silicon (100)-(2×1) surface, dimer dangling bonds each saturated by one H, reaction Si-H* + HfBr4 → Si-HfBr3* + HBr (ligand exchange on a hydrogen-ended surface), 1.18 nm² slab cell / ωB97M-V//r2SCAN+rVV10 (remark: not checked against measurements) / adsorption energy before reaction (negative if bound): -0.60 eV / reaction energy (from the separated reactants to the separated products): 1.33 eV / reaction energy (from the separated reactants to the adsorbed products, before desorption): 0.97 eV / desorption energy of the gaseous product: 0.37 eV